HSE run on BiF5 (I4/m) finished: calculated energy band gap = 4.17 eV
HSEsol run on Ag2SnTe2 (R-3m) finished: calculated energy band gap = 0.63 eV
DD-r2SCANH with spin-orbit coupling run on orthorhombic lanthanum orthotantalate finished: calculated energy band gap = 5.68 eV
HSE run on BaCaPb (P63/mmc) finished: calculated energy band gap = 0.00 eV